Simulation summary

An O atom (bonded to 2 In, 1 Ga and 1 Zn; 2.88 Å from the defect) at interstitial H (charge +1; as a hydroxyl; nearest metals In at 2.5 Å, Ga at 2.7 Å, In at 2.7 Å, In at 2.8 Å and In at 3.1 Å) in amorphous In-Ga-Zn-O (In:Ga:Zn = 2:1:1) was studied in r2SCAN (remark: such values missed their lab check; a learned potential made the glass), where its ¹⁷O NMR quadrupolar coupling parameter C_Q equals -0.92 MHz and its asymmetry parameter of the nuclear quadrupole interaction equals 0.64.
An O atom (neighbours In at 2.20 Å (which has 5 O), In at 2.21 Å (5 O), In at 2.30 Å (5 O), In at 2.37 Å (5 O); 2.26 Å from the defect) at an O vacancy holding one H (charge +1; as H on metal; the missing O was bonded to 4 In; nearest metals In at 1.9 Å, In at 2.3 Å, In at 2.3 Å, In at 2.4 Å and In at 3.8 Å) in amorphous In-Ga-Zn-O (In:Ga:Zn = 5:1:6) was studied in HSE06 on r2SCAN geometries (remark: such values missed their lab check; a learned potential made the glass), where its ¹⁷O NMR quadrupolar coupling parameter C_Q equals 2.31 MHz and its asymmetry parameter of the nuclear quadrupole interaction equals 0.62.
Within LAK on r2SCAN geometries, an O atom (bonded to 1 In, 1 Ga and 1 Zn; 3.22 Å from the defect) at an O vacancy holding two H (charge +2; as one H on metal and a hydroxyl; the missing O was bonded to 2 In and 1 Zn; nearest metals In at 2.0 Å, Zn at 2.5 Å, Zn at 2.8 Å, Zn at 3.7 Å and Ga at 4.0 Å) in amorphous InGaZnO4 of low density (4.75 g/cm³) (remark: such values missed their lab check; a learned potential made the glass; includes a lasting rearrangement of the glass) is found to have a ¹⁷O NMR quadrupolar coupling parameter C_Q of 5.36 MHz.
Within LAK on r2SCAN geometries, an O atom (bonded to 3 In and 1 Zn at 2.07 to 2.30 Å) in amorphous In-Ga-Zn-O (In:Ga:Zn = 10:1:1) (defect-free, quenched sample 3) (remark: such values missed their lab check; a learned potential made the glass) is found to have a ¹⁷O NMR quadrupolar coupling parameter C_Q of 3.80 MHz.
Within LAK on r2SCAN geometries, an O atom (bonded to 1 In and 3 Ga; 2.56 Å from the defect) at interstitial H (charge -1; as H on metal; nearest metals Ga at 1.6 Å, Ga at 2.0 Å, Ga at 2.8 Å, In at 3.2 Å and In at 3.2 Å) in amorphous In-Ga oxide (In:Ga = 1:1) (remark: such values missed their lab check; a learned potential made the glass; usually not the lowest form at this charge) is found to have a ¹⁷O NMR quadrupolar coupling parameter C_Q of 3.40 MHz.
An O atom (bonded to 1 In and 2 Ga; 3.10 Å from the defect) at interstitial H (charge -1; as H on metal; nearest metals Ga at 1.7 Å, In at 1.9 Å, In at 3.0 Å, Ga at 3.0 Å and In at 3.2 Å) in amorphous In-Ga-Zn-O (In:Ga:Zn = 2:1:2) was studied in r2SCAN (remark: such values missed their lab check; a learned potential made the glass; usually not the lowest form at this charge), where its ¹⁷O NMR quadrupolar coupling parameter C_Q equals 4.79 MHz and its asymmetry parameter of the nuclear quadrupole interaction equals 0.62.
An O atom (bonded to 1 Ga and 2 Zn at 1.79 to 1.94 Å) (the higher in coupling of 2 such) in amorphous In-Ga-Zn-O (In:Ga:Zn = 3:1:1) (defect-free, quenched sample 4) was studied in r2SCAN (remark: such values missed their lab check; a learned potential made the glass; the sign means little, as η is near 1), where its ¹⁷O NMR quadrupolar coupling parameter C_Q equals 4.88 MHz and its asymmetry parameter of the nuclear quadrupole interaction equals 0.93.
Within LAK on r2SCAN geometries, an O atom (bonded to 4 Ga; 3.84 Å from the defect) at interstitial H (charge +1; as a hydroxyl; nearest metals Ga at 2.2 Å, Ga at 2.3 Å, Ga at 2.6 Å, Ga at 2.9 Å and Ga at 2.9 Å) in a-Ga2O3 (remark: such values missed their lab check; a learned potential made the glass; includes a lasting rearrangement of the glass) is found to have a ¹⁷O NMR quadrupolar coupling parameter C_Q of -2.97 MHz.
Within LAK on r2SCAN geometries, an O atom (bonded to 1 In, 1 Ga and 2 Zn; 3.67 Å from the defect) at an O vacancy (charge +2; the missing O was bonded to 2 Ga and 1 Zn; nearest metals Ga at 1.8 Å, Zn at 2.0 Å, Ga at 2.7 Å, Zn at 3.0 Å and Zn at 3.5 Å) in amorphous In-Ga-Zn-O (In:Ga:Zn = 1:3:6) (remark: such values missed their lab check; a learned potential made the glass; includes a lasting rearrangement of the glass) is found to have a ¹⁷O NMR quadrupolar coupling parameter C_Q of 2.13 MHz.
An O atom (bonded to 3 Ga and 1 Zn at 1.93 to 2.09 Å) in amorphous In-Ga-Zn-O (In:Ga:Zn = 1:3:2) (defect-free, quenched sample 2) was studied in LAK on r2SCAN geometries (remark: such values missed their lab check; a learned potential made the glass; the sign means little, as η is near 1), where its ¹⁷O NMR quadrupolar coupling parameter C_Q equals 1.64 MHz.
An O atom (bonded to 2 In and 2 Zn; 2.83 Å from the defect) at an O vacancy holding one H (charge +1; as H on metal; the missing O was bonded to 1 In and 3 Zn; nearest metals Zn at 1.9 Å, Zn at 1.9 Å, Zn at 1.9 Å, In at 2.4 Å and Zn at 3.4 Å) in amorphous In-Ga-Zn-O (In:Ga:Zn = 1:1:4) was studied in LAK on r2SCAN geometries (remark: such values missed their lab check; a learned potential made the glass), where its ¹⁷O NMR quadrupolar coupling parameter C_Q equals -3.35 MHz.
Within LAK on r2SCAN geometries, an O atom (bonded to 1 In and 3 Zn; 3.14 Å from the defect) at interstitial H (charge -1; as H on metal; nearest metals Zn at 1.7 Å, Zn at 1.8 Å, In at 2.8 Å, Zn at 2.9 Å and Zn at 3.1 Å) in amorphous oxide of In and Zn in the atomic ratio 1:1 (remark: such values missed their lab check; a learned potential made the glass; usually not the lowest form at this charge) is found to have a ¹⁷O NMR quadrupolar coupling parameter C_Q of 1.62 MHz.
Within HSE06 on r2SCAN geometries, an O atom (bonded to 3 In and 1 Zn; 3.30 Å from the defect) at an O vacancy (charge +2; the missing O was bonded to 3 In and 1 Ga; nearest metals Ga at 1.6 Å, In at 2.1 Å, In at 2.5 Å, In at 2.8 Å and In at 3.3 Å) in amorphous In-Ga-Zn-O (In:Ga:Zn = 4:1:1) (remark: such values missed their lab check; a learned potential made the glass) is found to have a ¹⁷O NMR quadrupolar coupling parameter C_Q of 2.23 MHz.
An O atom (bonded to 1 In, 2 Ga and 1 Zn at 1.92 to 2.48 Å) in amorphous In-Ga-Zn-O (In:Ga:Zn = 2:2:1) (defect-free, quenched sample 7) was studied in LAK on r2SCAN geometries (remark: such values missed their lab check; a learned potential made the glass), where its ¹⁷O NMR quadrupolar coupling parameter C_Q equals -2.27 MHz.
Within r2SCAN with semicore states, an O atom (bonded to 1 Ga and 3 Zn at 1.92 to 2.05 Å) in amorphous In-Ga-Zn oxide (In:Ga:Zn = 1:2:1) (defect-free, quenched sample 1) (remark: such values missed their lab check; a learned potential made the glass) is found to have a ¹⁷O NMR quadrupolar coupling parameter C_Q of 1.37 MHz.
Within r2SCAN, an O atom (bonded to 1 In and 3 Zn; 2.99 Å from the defect) at interstitial H (charge -1; as H on metal; nearest metals Zn at 1.7 Å, In at 2.0 Å, Zn at 2.5 Å, Ga at 3.1 Å and Zn at 3.1 Å) in amorphous In-Ga-Zn oxide (In:Ga:Zn = 1:1:2) (remark: such values missed their lab check; a learned potential made the glass; usually not the lowest form at this charge) is found to have a ¹⁷O NMR quadrupolar coupling parameter C_Q of -2.36 MHz and an asymmetry parameter of the nuclear quadrupole interaction of 0.34.
Within r2SCAN with semicore states, an O atom (bonded to 1 In and 2 Ga at 1.80 to 2.17 Å) in amorphous In-Ga-Zn oxide (In:Ga:Zn = 4:2:3) (defect-free, quenched sample 2) (remark: such values missed their lab check; a learned potential made the glass) is found to have a ¹⁷O NMR quadrupolar coupling parameter C_Q of 5.01 MHz.
Within r2SCAN, an O atom (bonded to 2 In and 1 Zn; to 2 In and 2 Zn without the defect; 3.19 Å from the defect) at an O vacancy (charge +2; the missing O was bonded to 3 In and 1 Zn; nearest metals In at 2.3 Å, In at 2.3 Å, Zn at 2.6 Å, In at 2.6 Å and In at 3.7 Å) in amorphous In-Ga-Zn oxide (In:Ga:Zn = 5:1:3) (remark: such values missed their lab check; a learned potential made the glass; the sign means little, as η is near 1) is found to have a ¹⁷O NMR quadrupolar coupling parameter C_Q of -3.97 MHz and an asymmetry parameter of the nuclear quadrupole interaction of 0.92.
An O atom (bonded to 1 In and 2 Ga; 2.95 Å from the defect) (the higher in coupling of 2 such) at an O vacancy holding two H (charge 0; as two H on metals; the missing O was bonded to 3 Ga; nearest metals Ga at 2.0 Å, Ga at 2.0 Å, Ga at 2.5 Å, Ga at 3.2 Å and Ga at 3.6 Å) in amorphous oxide of In and Ga in the atomic ratio 1:5 was studied in HSE06 on r2SCAN geometries (remark: such values missed their lab check; a learned potential made the glass), where its ¹⁷O NMR quadrupolar coupling parameter C_Q equals 4.94 MHz.
Within HSE06 on r2SCAN geometries, an O atom (bonded to 2 In and 2 Zn; 2.82 Å from the defect) at interstitial H (charge -1; as a hydroxyl; nearest metals Ga at 2.4 Å, Zn at 2.5 Å, Zn at 2.5 Å, In at 2.5 Å and Zn at 2.6 Å) in amorphous In-Ga-Zn-O (In:Ga:Zn = 2:1:3) (remark: such values missed their lab check; a learned potential made the glass; it may ionize in a larger cell; metals trap two of the electrons, and in HSE06 such forms are almost never as stable as charge +1; includes a lasting rearrangement of the glass) is found to have a ¹⁷O NMR quadrupolar coupling parameter C_Q of 2.88 MHz.
An O atom (bonded to 3 In and 1 Zn; to 4 In without the defect; 2.97 Å from the defect) at interstitial H (charge -1; as H on metal; nearest metals Zn at 1.7 Å, In at 1.8 Å, Zn at 3.0 Å, In at 3.2 Å and In at 3.3 Å) in amorphous In-Zn oxide (In:Zn = 2:1) was studied in r2SCAN (remark: such values missed their lab check; a learned potential made the glass; usually not the lowest form at this charge; the sign means little, as η is near 1), where its ¹⁷O NMR quadrupolar coupling parameter C_Q equals -1.61 MHz and its asymmetry parameter of the nuclear quadrupole interaction equals 0.95.
An O atom (bonded to 4 In at 2.06 to 2.45 Å) (the higher in coupling of 2 such) in a-In2O3 (defect-free, quenched sample 2) was studied in LAK on r2SCAN geometries (remark: such values missed their lab check; a learned potential made the glass), where its ¹⁷O NMR quadrupolar coupling parameter C_Q equals 2.74 MHz.
An O atom (of a hydroxyl; neighbours Ga at 1.89 Å (which has 5 O), Ga at 1.94 Å (3 O); H at 0.970 Å; 0.97 Å from the defect) at interstitial H (charge -1; as a hydroxyl; nearest metals Ga at 2.4 Å, Ga at 2.4 Å, Zn at 2.9 Å, Ga at 2.9 Å and Ga at 3.3 Å) in amorphous oxide of Ga and Zn in the atomic ratio 5:1 was studied in LAK on r2SCAN geometries (remark: such values missed their lab check; a learned potential made the glass; metals trap two of the electrons, and in HSE06 such forms are almost never as stable as charge +1), where its ¹⁷O NMR quadrupolar coupling parameter C_Q equals 7.75 MHz and its asymmetry parameter of the nuclear quadrupole interaction equals 0.86.
Within r2SCAN with semicore states, an O atom (bonded to 3 In and 1 Zn at 1.98 to 2.23 Å) in amorphous In-Ga-Zn-O (In:Ga:Zn = 3:1:2) (defect-free, quenched sample 3) (remark: such values missed their lab check; a learned potential made the glass) is found to have a ¹⁷O NMR quadrupolar coupling parameter C_Q of -1.89 MHz.